With harmonic transition-state theory on RPBE//rev-vdW-DF2, we obtain for the elementary step NH3* → NH2* + H* on Br-covered Mo(110) with 3.6 preadsorbed Br atoms per nm² (1.12 nm² cell) a log10 of the forward rate constant in s⁻¹ (200 °C) of 4.9, a log10 of the forward rate constant in s⁻¹ (300 °C) of 6.2, a log10 of the forward rate constant in s⁻¹ (400 °C) of 7.1 and a log10 of the backward rate constant in s⁻¹ (300 °C, per site at unit coverages) of 0.4.
With harmonic transition-state theory on optB88-vdW//rev-vdW-DF2, we obtain for the elementary step cyclo[CCHCH(O)CH2CH2CH]* + O* -> cyclo[CCCH2CH2CH(O)CH]* + OH* on the Ru(0001) surface (remark: the same calculation in rev-vdW-DF2 missed its lab check on barriers) a log10 of the forward rate constant in s⁻¹ (200 °C, per site at unit coverages) of -1.7, a log10 of the forward rate constant in s⁻¹ (300 °C, per site at unit coverages) of 0.9, a log10 of the forward rate constant in s⁻¹ (400 °C, per site at unit coverages) of 2.8 and a log10 of the backward rate constant in s⁻¹ (300 °C, per site at unit coverages) of 5.5.
Calculations on the reaction AlHCl2* → AlHCl* + Cl* on Ir(111) with harmonic transition-state theory on optB88-vdW//rev-vdW-DF2 (remark: the same calculation in rev-vdW-DF2 missed its lab check on barriers; a bond is so stretched that an adsorbate may be little more than its pieces) yield a log10 of the forward rate constant in s⁻¹ (200 °C) of 9.0, a log10 of the forward rate constant in s⁻¹ (300 °C) of 9.7, a log10 of the forward rate constant in s⁻¹ (400 °C) of 10.1 and a log10 of the backward rate constant in s⁻¹ (300 °C, per site at unit coverages) of 10.9.
Calculations on the reaction Rh(EtCp)(chd)* + O* → Rh(EtCp)* + cyclo[CH(O)CH2CH2CHCHCH]* on Rh(111) (chd: 1,3-cyclohexadiene) with harmonic transition-state theory on rev-vdW-DF2 (remark: this method missed its lab check on barriers; the path may rise further; only an estimate, as no saddle converged) yield a log10 of the forward rate constant in s⁻¹ (200 °C, per site at unit coverages) of 5.7, a log10 of the forward rate constant in s⁻¹ (300 °C, per site at unit coverages) of 6.9, a log10 of the forward rate constant in s⁻¹ (400 °C, per site at unit coverages) of 7.8 and a log10 of the backward rate constant in s⁻¹ (300 °C, per site at unit coverages) of -6.3.
Calculations on dissociation of adsorbed CH3NH2 into adsorbed CH3NH and an adsorbed H atom on Si-terminated MnP-type RhSi(011) (axes b < a < c) with harmonic transition-state theory on rev-vdW-DF2 (remark: this method missed its lab check on barriers) yield a log10 of the forward rate constant in s⁻¹ (200 °C) of 6.2, a log10 of the forward rate constant in s⁻¹ (300 °C) of 7.4, a log10 of the forward rate constant in s⁻¹ (400 °C) of 8.3, a log10 of the backward rate constant in s⁻¹ (300 °C, per site at unit coverages) of 6.6 and a log10 of the reaction probability per collision from the gas (300 °C) of 0.0.
Calculations on the reaction Sc(CH3NCH2)(N(CH3)2)* → Sc(N(CH3)2)* + CH3NCH2* on Al/Sc-terminated Al3Sc(111) with harmonic transition-state theory on r2SCAN+rVV10//rev-vdW-DF2 (remark: the same calculation in rev-vdW-DF2 missed its lab check on barriers) yield a log10 of the forward rate constant in s⁻¹ (200 °C) of 0.8, a log10 of the forward rate constant in s⁻¹ (300 °C) of 2.9, a log10 of the forward rate constant in s⁻¹ (400 °C) of 4.3 and a log10 of the backward rate constant in s⁻¹ (300 °C, per site at unit coverages) of 4.6.
With harmonic transition-state theory on r2SCAN+rVV10//rev-vdW-DF2, we obtain for the reaction between the adsorbates Ti(N(CH3)2)2Cl2 and AlH2 that leaves Ti(N(CH3)2)2Cl and AlH2Cl bound to the aluminum-terminated (110) face of gamma-TiAl (remark: the same calculation in rev-vdW-DF2 missed its lab check on barriers; the slab's lower magnetic state isn't used) a log10 of the forward rate constant in s⁻¹ (200 °C, per site at unit coverages) of 6.7, a log10 of the forward rate constant in s⁻¹ (300 °C, per site at unit coverages) of 7.8 and a log10 of the forward rate constant in s⁻¹ (400 °C, per site at unit coverages) of 8.6.
Calculations on the formation of SiH3* and dmap* from SiH3OCH(CH2N(CH3)2)(CH3)* on the Si-terminated (111) facet of NiSi2 (dmap: 1-dimethylamino-2-propoxide) with harmonic transition-state theory on optB88-vdW//rev-vdW-DF2 (remark: the same calculation in rev-vdW-DF2 missed its lab check on barriers; it probably has a faster way to split) yield a log10 of the forward rate constant in s⁻¹ (200 °C) of 5.7, a log10 of the forward rate constant in s⁻¹ (300 °C) of 6.7, a log10 of the forward rate constant in s⁻¹ (400 °C) of 7.5, a log10 of the backward rate constant in s⁻¹ (300 °C, per site at unit coverages) of -1.5 and a log10 of the reaction probability per collision from the gas (300 °C) of -3.1.
With harmonic transition-state theory on RPBE//rev-vdW-DF2, we obtain for the reaction COOH* → CO* + OH* on Al-terminated θ-CuAl2(001) a log10 of the forward rate constant in s⁻¹ (200 °C) of 6.0, a log10 of the forward rate constant in s⁻¹ (300 °C) of 7.2, a log10 of the forward rate constant in s⁻¹ (400 °C) of 8.0 and a log10 of the backward rate constant in s⁻¹ (300 °C, per site at unit coverages) of 3.6.
Calculations on the reaction Co(CO)2* → Co(CO)* + CO* on Co/Si-terminated CoSi(100) with harmonic transition-state theory on RPBE//rev-vdW-DF2 (remark: no saddle was found on the path) yield a log10 of the forward rate constant in s⁻¹ (200 °C) of 9.9, a log10 of the forward rate constant in s⁻¹ (300 °C) of 10.6, a log10 of the forward rate constant in s⁻¹ (400 °C) of 11.1 and a log10 of the backward rate constant in s⁻¹ (300 °C, per site at unit coverages) of 10.7.
Calculations on the reaction CHC* → C2* + H* on Si-terminated IrSi(011) (axes b < a < c) with harmonic transition-state theory on RPBE//rev-vdW-DF2 yield a log10 of the forward rate constant in s⁻¹ (200 °C) of -5.2, a log10 of the forward rate constant in s⁻¹ (300 °C) of -1.9, a log10 of the forward rate constant in s⁻¹ (400 °C) of 0.4 and a log10 of the backward rate constant in s⁻¹ (300 °C, per site at unit coverages) of 3.8.
With harmonic transition-state theory on r2SCAN+rVV10//rev-vdW-DF2, we obtain for CH3CH2CH2CH2* dissociation to CH3CH2CH2CH* + H* on the TiN(100) surface exposing both N and Ti (remark: the same calculation in rev-vdW-DF2 missed its lab check on barriers) a log10 of the forward rate constant in s⁻¹ (200 °C) of -9.6, a log10 of the forward rate constant in s⁻¹ (300 °C) of -5.8, a log10 of the forward rate constant in s⁻¹ (400 °C) of -3.0 and a log10 of the backward rate constant in s⁻¹ (300 °C, per site at unit coverages) of 6.1.
Calculations on the reaction SiH3I* → SiH3* + I* on Si-terminated ZrSi2(021) (axes c < a < b) with harmonic transition-state theory on RPBE//rev-vdW-DF2 yield a log10 of the forward rate constant in s⁻¹ (200 °C) of 11.5, a log10 of the forward rate constant in s⁻¹ (300 °C) of 11.7, a log10 of the forward rate constant in s⁻¹ (400 °C) of 11.7, a log10 of the backward rate constant in s⁻¹ (300 °C, per site at unit coverages) of -1.3 and a log10 of the reaction probability per collision from the gas (300 °C) of -5.8.
Calculations on the surface reaction CH3N(CH)CH3_ads → CH3N(C)CH3_ads + H_ads on single-crystal W(110) with harmonic transition-state theory on RPBE//rev-vdW-DF2 yield a log10 of the forward rate constant in s⁻¹ (200 °C) of 10.4, a log10 of the forward rate constant in s⁻¹ (300 °C) of 11.0, a log10 of the forward rate constant in s⁻¹ (400 °C) of 11.4 and a log10 of the backward rate constant in s⁻¹ (300 °C, per site at unit coverages) of 4.4.
Calculations on the reaction Ni(tmeda)* → Ni(CH3N(CH2)CH2CH2N(CH3)CH3)* + H* on Al/Ni-terminated NiAl(110) (tmeda: tetramethylethylenediamine) with harmonic transition-state theory on RPBE//rev-vdW-DF2 (remark: the barrier may be too low, as DFT didn't follow the whole path) yield a log10 of the forward rate constant in s⁻¹ (200 °C) of 3.9, a log10 of the forward rate constant in s⁻¹ (300 °C) of 5.5, a log10 of the forward rate constant in s⁻¹ (400 °C) of 6.7 and a log10 of the backward rate constant in s⁻¹ (300 °C, per site at unit coverages) of 10.9.
Calculations on the Ni(111)-mediated conversion of the SiOC(CH3)(CHC(CH3)(O)) adsorbate to acetylacetonate and Si adspecies (acac: acetylacetonate) with harmonic transition-state theory on r2SCAN+rVV10//rev-vdW-DF2 (remark: the same calculation in rev-vdW-DF2 missed its lab check on barriers) yield a log10 of the forward rate constant in s⁻¹ (200 °C) of 6.1, a log10 of the forward rate constant in s⁻¹ (300 °C) of 7.4, a log10 of the forward rate constant in s⁻¹ (400 °C) of 8.2 and a log10 of the backward rate constant in s⁻¹ (300 °C, per site at unit coverages) of 8.7.
Calculations on the elementary step *CH3C → *CH2C + *H over Sc/Si-terminated ScSi(010) (lattice parameters ordered c < a < b) with harmonic transition-state theory on rev-vdW-DF2 (remark: this method missed its lab check on barriers) yield a log10 of the forward rate constant in s⁻¹ (200 °C) of 5.5, a log10 of the forward rate constant in s⁻¹ (300 °C) of 6.9, a log10 of the forward rate constant in s⁻¹ (400 °C) of 7.9 and a log10 of the backward rate constant in s⁻¹ (300 °C, per site at unit coverages) of 5.8.
Calculations on the cleavage of adsorbed SiH2SiH2 into 2 surface-bound SiH2 fragments on the Si-terminated (210) facet of TiSi (unit cell with b < c < a) with harmonic transition-state theory on RPBE//rev-vdW-DF2 (remark: the saddle has no imaginary mode on a rigid slab) yield a log10 of the forward rate constant in s⁻¹ (200 °C) of 4.1, a log10 of the forward rate constant in s⁻¹ (300 °C) of 5.6, a log10 of the forward rate constant in s⁻¹ (400 °C) of 6.8 and a log10 of the backward rate constant in s⁻¹ (300 °C, per site at unit coverages) of 9.0.
Calculations on the CCHCHCHCO* + O* → CCHCCHCO* + OH* step on the (0001) surface of Co with harmonic transition-state theory on optB88-vdW//rev-vdW-DF2 (remark: the same calculation in rev-vdW-DF2 missed its lab check on barriers) yield a log10 of the forward rate constant in s⁻¹ (200 °C, per site at unit coverages) of -0.9, a log10 of the forward rate constant in s⁻¹ (300 °C, per site at unit coverages) of 1.6, a log10 of the forward rate constant in s⁻¹ (400 °C, per site at unit coverages) of 3.4 and a log10 of the backward rate constant in s⁻¹ (300 °C, per site at unit coverages) of 4.4.
With harmonic transition-state theory on RPBE//rev-vdW-DF2, we obtain for the reaction Co(iPr-amd)2* + H* → Co(iPr-amd)* + HiPr-amd* on Al/Co-terminated CoAl(110) (HiPr-amd: N,N'-diisopropylacetamidine, iPr-amd: N,N'-diisopropylacetamidinate) (remark: the program warned about an electronic state) a log10 of the forward rate constant in s⁻¹ (200 °C, per site at unit coverages) of -16.0, a log10 of the forward rate constant in s⁻¹ (300 °C, per site at unit coverages) of -11.3, a log10 of the forward rate constant in s⁻¹ (400 °C, per site at unit coverages) of -8.0 and a log10 of the backward rate constant in s⁻¹ (300 °C, per site at unit coverages) of -13.2.
Calculations on SiH3SiH* dissociation to SiH3* + SiH* on Mo3Si(110)-Si with harmonic transition-state theory on r2SCAN+rVV10//rev-vdW-DF2 (remark: the same calculation in rev-vdW-DF2 missed its lab check on barriers; an adsorbate has partly split) yield a log10 of the forward rate constant in s⁻¹ (200 °C) of 7.1, a log10 of the forward rate constant in s⁻¹ (300 °C) of 8.1 and a log10 of the forward rate constant in s⁻¹ (400 °C) of 8.8.
With harmonic transition-state theory on r2SCAN+rVV10//rev-vdW-DF2, we obtain for the reaction IrCp(CO)* → Ir(Cp)* + CO* on Al/Ir-terminated IrAl(110) (remark: the same calculation in rev-vdW-DF2 missed its lab check on barriers) a log10 of the forward rate constant in s⁻¹ (200 °C) of 11.7, a log10 of the forward rate constant in s⁻¹ (300 °C) of 11.9, a log10 of the forward rate constant in s⁻¹ (400 °C) of 12.0 and a log10 of the backward rate constant in s⁻¹ (300 °C, per site at unit coverages) of 7.7.
Calculations on the CHC_ad → CH_ad + C_ad step on the Si-terminated PtSi(011) slab (bulk cell with b < a < c) with harmonic transition-state theory on r2SCAN+rVV10//rev-vdW-DF2 (remark: the same calculation in rev-vdW-DF2 missed its lab check on barriers; the surface itself rearranges; only an estimate, as no saddle converged) yield a log10 of the forward rate constant in s⁻¹ (200 °C) of -16.9, a log10 of the forward rate constant in s⁻¹ (300 °C) of -12.0, a log10 of the forward rate constant in s⁻¹ (400 °C) of -8.5 and a log10 of the backward rate constant in s⁻¹ (300 °C, per site at unit coverages) of 5.5.
Calculations on Pt(CH3)3* → Pt(CH3)2* + CH3* on Pt(111) with harmonic transition-state theory on r2SCAN+rVV10//rev-vdW-DF2 (remark: the same calculation in rev-vdW-DF2 missed its lab check on barriers) yield a log10 of the forward rate constant in s⁻¹ (200 °C) of 6.6, a log10 of the forward rate constant in s⁻¹ (300 °C) of 7.6, a log10 of the forward rate constant in s⁻¹ (400 °C) of 8.3 and a log10 of the backward rate constant in s⁻¹ (300 °C, per site at unit coverages) of 3.7.
Calculations on H loss from Ta(NH2)F* to give Ta(NH)F* and H* on the N-terminated (10-11) facet of epsilon-TaN with harmonic transition-state theory on optB88-vdW//rev-vdW-DF2 (remark: the same calculation in rev-vdW-DF2 missed its lab check on barriers) yield a log10 of the forward rate constant in s⁻¹ (200 °C) of 5.5, a log10 of the forward rate constant in s⁻¹ (300 °C) of 6.9, a log10 of the forward rate constant in s⁻¹ (400 °C) of 7.8 and a log10 of the backward rate constant in s⁻¹ (300 °C, per site at unit coverages) of -2.7.
With harmonic transition-state theory on RPBE//rev-vdW-DF2, we obtain for Al(C2H5)3Cl* → Al(C2H5)3* + Cl* on the Al-terminated Al3Ti(110) surface (remark: only an estimate, as no saddle converged; a reactant or product has no intact minimum; further bonds break past the saddle) a log10 of the forward rate constant in s⁻¹ (200 °C) of 8.7, a log10 of the forward rate constant in s⁻¹ (300 °C) of 9.5 and a log10 of the forward rate constant in s⁻¹ (400 °C) of 10.1.
Calculations on SiClF2* dissociation to SiF2* + Cl* on Ni-terminated δ-Ni2Si(100) (cell axes ordered b < a < c) with harmonic transition-state theory on optB88-vdW//rev-vdW-DF2 (remark: the same calculation in rev-vdW-DF2 missed its lab check on barriers) yield a log10 of the forward rate constant in s⁻¹ (200 °C) of 7.8, a log10 of the forward rate constant in s⁻¹ (300 °C) of 8.7, a log10 of the forward rate constant in s⁻¹ (400 °C) of 9.3 and a log10 of the backward rate constant in s⁻¹ (300 °C, per site at unit coverages) of 9.9.
With harmonic transition-state theory on RPBE//rev-vdW-DF2, we obtain for the splitting of surface-bound MoBr2 into surface-bound MoBr and one bromine adatom on the (001) face of beta-Mo2N terminated by molybdenum and nitrogen a log10 of the forward rate constant in s⁻¹ (200 °C) of 7.3, a log10 of the forward rate constant in s⁻¹ (300 °C) of 8.3, a log10 of the forward rate constant in s⁻¹ (400 °C) of 8.9 and a log10 of the backward rate constant in s⁻¹ (300 °C, per site at unit coverages) of 7.9.
With harmonic transition-state theory on optB88-vdW//rev-vdW-DF2, we obtain for the reaction CH3CH* → CH3* + CH* on Si-terminated C49-TiSi2(021) (axes a < c < b) (remark: the same calculation in rev-vdW-DF2 missed its lab check on barriers) a log10 of the forward rate constant in s⁻¹ (200 °C) of -5.0, a log10 of the forward rate constant in s⁻¹ (300 °C) of -1.8, a log10 of the forward rate constant in s⁻¹ (400 °C) of 0.5 and a log10 of the backward rate constant in s⁻¹ (300 °C, per site at unit coverages) of -9.5.
Calculations on Al(CH3)Cl* dissociation into AlCl* and CH3* on the Al/Rh-terminated RhAl(110) surface with harmonic transition-state theory on optB88-vdW//rev-vdW-DF2 (remark: the same calculation in rev-vdW-DF2 missed its lab check on barriers) yield a log10 of the forward rate constant in s⁻¹ (200 °C) of 6.5, a log10 of the forward rate constant in s⁻¹ (300 °C) of 7.4, a log10 of the forward rate constant in s⁻¹ (400 °C) of 8.0 and a log10 of the backward rate constant in s⁻¹ (300 °C, per site at unit coverages) of 9.3.
With harmonic transition-state theory on optB88-vdW//rev-vdW-DF2, we obtain for the surface reaction CH2CHCHO_ads → CHCHCHO_ads + H_ads on single-crystal Cu(111) (remark: the same calculation in rev-vdW-DF2 missed its lab check on barriers) a log10 of the forward rate constant in s⁻¹ (200 °C) of 0.7, a log10 of the forward rate constant in s⁻¹ (300 °C) of 3.0, a log10 of the forward rate constant in s⁻¹ (400 °C) of 4.5, a log10 of the backward rate constant in s⁻¹ (300 °C, per site at unit coverages) of 6.8 and a log10 of the reaction probability per collision from the gas (300 °C) of -8.1.
With harmonic transition-state theory on RPBE//rev-vdW-DF2, we obtain for the reaction SiH2F2* → SiH2F* + F* on Si-terminated CoSi2(111) a log10 of the forward rate constant in s⁻¹ (200 °C) of 0.0, a log10 of the forward rate constant in s⁻¹ (300 °C) of 2.0, a log10 of the forward rate constant in s⁻¹ (400 °C) of 3.4, a log10 of the backward rate constant in s⁻¹ (300 °C, per site at unit coverages) of 1.7 and a log10 of the reaction probability per collision from the gas (300 °C) of -14.2.